{"compound": "AlBNP", "space_group": "Pmc21, #26", "system": "-1.5% biaxial strain in the (100) plane", "method": "r2SCAN", "remark": "without LO-TO splitting", "highest phonon wavenumber at q = 0 (without LO–TO splitting) [cm⁻¹]": 910}
{"compound": "Ga2In2N3Sb", "space_group": "R3m, #160", "method": "PET-OMat-S (machine-learned potential)", "remark": "without LO-TO splitting", "highest phonon wavenumber at q = 0 (without LO–TO splitting) [cm⁻¹]": 593}